compound & space group & functional & mean electron mass [m_e] \\
\hline
orthorhombic C7H6BrCl & Pna2_1 & r2SCAN+rVV10 & 5.30 \\
cubic Ba4Bi3NaO12 & Im-3m & r2SCAN meta-GGA & 0.34 \\
monoclinic C18H16N4O & C2/c & r2SCAN+rVV10 & 18.00 \\
LaMn4O(BO3)3 & Cm & r2SCAN+U & 0.53 \\
C10H13Cl3N4Ni & Cc & r2SCAN+rVV10 & 31.00 \\
orthorhombic SSeZr & Pmn2_1 & r2SCAN+rVV10 & 0.96 \\
monoclinic LiPaRb2Te4 & P2/m & r2SCAN+rVV10 & 10.00 \\
trigonal Cs2LuS4Tm & P-3m1 & r2SCAN+rVV10 & 0.47 \\
K2CaCuCl5 & Cmc21 & r2SCAN+rVV10 & 0.45 \\
monoclinic As2O4Sr & C2/m & r2SCAN+rVV10 & 1.10 \\
CsVOBr4 & C2 & r2SCAN+rVV10 & 4.30 \\
cubic sodium astatide & Fm-3m & r2SCAN+rVV10 & 0.21 \\
Nb3SBr6Cl & P3m1 & r2SCAN+rVV10 & 3.10 \\
SrCaMnTiO6 & P21 & r2SCAN+U & 0.56 \\
rhombohedral As2Au3CsK2 & R-3m & r2SCAN+rVV10 & 0.23 \\
Ni17O4(AsO6)2(AsO4)4 & P2/m & r2SCAN+U & 0.42 \\
cubic FeGeW & F-43m & r2SCAN meta-GGA & 0.20 \\
Ca2PoI2 & P-3m1 & r2SCAN+rVV10 & 0.54 \\
rhombohedral Cl6Cu2Pt & R-3 & r2SCAN+rVV10 & 2.10 \\
monoclinic NdS6Tb3 & P2_1/m & r2SCAN meta-GGA & 0.74 \\
Sr2EuTaO6 & R-3 & r2SCAN meta-GGA & 7.70 \\
orthorhombic CrF5Sn & Immm & r2SCAN+U & 1.60 \\
orthorhombic Cl2CuFr & Cmcm & r2SCAN+rVV10 & 0.32 \\
monoclinic K2NiO6Rh2 & C2/m & r2SCAN+U & 8.60 \\
monoclinic CeRb3S6Y2 & C2/m & r2SCAN+rVV10 & 0.71 \\
monoclinic GaLaO5Ti & C2/c & r2SCAN meta-GGA & 1.70 \\
CaRu2O6 & P-31m & r2SCAN meta-GGA & 4.40 \\
rhombohedral BiO6SbZn2 & R3 & r2SCAN meta-GGA & 0.41 \\
hexagonal Cs2F6Hg & P6_3mc & r2SCAN meta-GGA & 19.00 \\
monoclinic C10H10Cl4OTi2 & P2_1/c & r2SCAN+rVV10 & 11.00 \\
CuPtF6 & P-1 & r2SCAN meta-GGA & 12.00 \\
rhombohedral CrO6Y3 & R-3 & r2SCAN+U & 6.20 \\